Calculated properties

Q: What does rev-vdW-DF2//r2SCAN+rVV10 give for the reaction ZrI3* + F* + HI(g) → ZrI4* + HF(g) at a top Zr atom (originally bonded to 6 F; already out on the surface, 6.4 Å from its lattice site) on ZrO2(-111) (monoclinic, fluorinated surface, 18.0 F/nm²) (on a reconstructed surface, cell area 1.33 nm²) (remark: not checked against measurements; a state may be metastable; includes a rearrangement of the surface; the surface has many rebuilt forms, and lower ones may exist; the surface is metastable, as it has a lower form)?
A: The reaction energy of the ligand's uptake is 0.50 eV.

Task: estimate the HSE06-D3(BJ)//r2SCAN+rVV10 result for the reaction Ca* + F* + Si(CH3)3(OCH3)(g) → Ca(OCH3)* + SiF(CH3)3(g) at a top Ca atom (originally bonded to 7 F) on (111) surface of CaF2 (1.52 nm^2 surface supercell) (remark: not checked against measurements).
Answer: reaction energy of the ligand's uptake 0.20 eV

Q: What does HSE06-D3(BJ)//r2SCAN+rVV10 give for the reaction Al(dmae)2* + F* + Hdmae(g) → Al(dmae)3* + HF(g) (dmae = 2-dimethylaminoethoxide) at a top Al atom (originally bonded to 3 F and 3 O) on fluorinated α-Al2O3(0001), θ(F) = 10.2 nm⁻² (on a reconstructed surface, cell area 1.37 nm²) (remark: not checked against measurements; the surface has many rebuilt forms, and lower ones may exist)?
A: The reaction energy of the ligand's uptake is -0.21 eV.

Q: What does ωB97M-V//r2SCAN+rVV10 give for the reaction NiH* + F* + SiH4(g) → NiH2* + SiH3F(g) at a top Ni atom (originally bonded to 5 F) on NiF2(110) (1.20 nm² cell) (remark: not checked against measurements)?
A: The reaction energy of the ligand's uptake is 0.23 eV.

Task: estimate the HSE06-D3(BJ)//r2SCAN+rVV10 result for the reaction Sn* + F* + CF3COOH(g) → Sn(CF3COO)* + HF(g) at a top Sn atom (originally bonded to 5 O and 1 F) on fluorinated rutile SnO2(110), with 9.3 F per nm² (1.29 nm² cell) (remark: not checked against measurements; sensitive to the slab's thickness).
Answer: reaction energy of the ligand's uptake 0.08 eV

Q: What does rev-vdW-DF2//r2SCAN+rVV10 give for the reaction Zr(tfac)* + F* + Htfac(g) → Zr(tfac)2* + HF(g) (tfac = trifluoroacetylacetonate) at the added Zr atom (originally bonded to 6 F) on β-ZrF4(100) with one extra ZrF4 unit (1.54 nm^2 surface supercell) (remark: not checked against measurements)?
A: The reaction energy of the ligand's uptake is -0.32 eV.

Task: estimate the RPBE//r2SCAN+rVV10 result for the reaction Sc* + en(g) → Sc(en)* (en = ethylenediamine) at a top Sc atom (originally bonded to 5 F) on ScF3(100) at its fivefold site (1.62 nm² cell) (remark: not checked against measurements; includes a rearrangement of the surface).
Answer: reaction energy of the ligand's uptake -1.14 eV

Task: estimate the HSE06-D3(BJ)//r2SCAN+rVV10 result for the reaction Ge(acac)2* + Hacac(g) → Ge(acac)3* + H* (on O) at a top Ge atom (originally bonded to 5 O) on bare (110) surface of rutile GeO2 (1.43 nm^2 surface supercell) (remark: not checked against measurements; a state may be metastable; crowded by its periodic images; sensitive to the slab's thickness).
Answer: reaction energy of the ligand's uptake -1.44 eV

Task: estimate the ωB97M-V//r2SCAN+rVV10 result for the reaction Zn(PMe3)* + PMe3(g) → Zn(PMe3)2* at a top Zn atom (originally bonded to 5 F) on ZnF2(110) (1.65 nm² cell) (remark: not checked against measurements; a state may be metastable).
Answer: reaction energy of the ligand's uptake 0.19 eV

Q: What does r2SCAN+rVV10 give for the reaction Sn(NMe2)2* + F* + Ga(NMe2)3(g) → Sn(NMe2)3* + GaF(NMe2)2(g) at a top Sn atom (originally bonded to 6 F) on SnF4(001) (1.65 nm² cell) (remark: not checked against measurements; a state may be metastable)?
A: The reaction energy of the ligand's uptake is 0.26 eV.

Task: estimate the r2SCAN+rVV10 result for the reaction CoI* + Cl* + HI(g) → CoI2* + HCl(g) at the added Co atom (originally bonded to 4 Cl) on CoCl2(10-14) with an extra CoCl2 formula unit (1.49 nm^2 surface supercell) (remark: not checked against measurements).
Answer: reaction energy of the ligand's uptake -0.22 eV

Q: What does rev-vdW-DF2//r2SCAN+rVV10 give for the reaction In(OCH3)* + CH3OH(g) → In(OCH3)2* + H* (on O) at a top In atom (originally bonded to 5 O) on In2O3 (bixbyite), (111) surface, no adsorbates (1.78 nm^2 surface supercell) (remark: not checked against measurements; a state may be metastable)?
A: The reaction energy of the ligand's uptake is -0.71 eV.